Simulation summary

RPBE//r²SCAN+rVV10 predicts that the ligand transfer F* + TiCl4 → Cl* + TiFCl3, which hands Cl to a top Sc atom (originally bonded to 6 F) on ScF3(100) surface at a six-coordinate site (1.62 nm² supercell) (remark: not checked against measurements) has an energy of the most stable bound state found, relative to the separated reactants of 0.02 eV and a ΔE_reaction, most strongly bound state found to noninteracting products of 0.06 eV.